DFT results

crystal & space group & system & method & result \\
\hline
HgMgS$_{2}$ & Cm, No. 8 & - & r²SCAN & calculated minimum vertical band gap 1.486 eV \\
Pb$_{3}$ZnLa$_{5}$ & P6$_{3}$/mcm, No. 193 & neutral Pb$_\text{Zn}$, cell size N$_{atoms}$ = 36 & SG4 & density of states within about 0.4 eV of the Fermi energy 1.094 states/eV per atom \\